Calculations on pseudomorphic Ag on Ru(0001) (3 monolayers) with r2SCAN+rVV10 yield a work function of 4.78 eV, a shortest distance from the first layer to substrate Ru of 2.88 Å, a Bader charge per atom of the first layer of -0.02 e, a magnitude of the top layer's Hirshfeld spin moment per atom of 0.00 μB and a top layer's d-band centre relative to the Fermi level of -4.63 eV. Calculations on Y on Ge's site in rutile GeO2 (P42/mnm) (charge -1, no free-carrier scattering, 1e20 defects/cm³, averaged over directions) with HSE06 (partly with r2SCAN force constants) + T-matrix and Boltzmann transport (remark: the same calculation in r2SCAN missed its lab check on dopants that give free carriers; the defect's scattering is probably a little low) yield a lattice thermal conductivity at 300 K (free paths limited by boundaries to 20 nm) of 12.7 W/(m K), a lattice thermal conductivity at 300 K (free paths limited by boundaries to 100 nm) of 21.3 W/(m K) and a lattice thermal conductivity at 300 K (free paths limited by boundaries to 1000 nm) of 31.3 W/(m K).